| formula | symmetry | system | functional | result |
|---|---|---|---|---|
| Gd3Sc5O12 | Ia-3d | - | HSE06 hybrid DFT | calculated band gap Eg 5.5 eV |
| HfCoSn | F-43m | no spin | r2SCAN meta-GGA | density 10.50 g cm⁻³; cohesive energy of the solid 5.11 eV per atom; D(EF) 1.804 per eV per atom |
| (103) tetragonal Tb-Ta-Os compound TbTa₂Os₂ surface | I4/mmm, tetragonal | - | GGA-PBEsol | specific surface energy 2.2 J m-2 |
| monoclinic PdRu₂Nb₄Te₁₂ (palladium ruthenium niobium telluride) | C2/m, monoclinic | - | r2SCAN+rVV10 | E_f -0.5 eV per atom |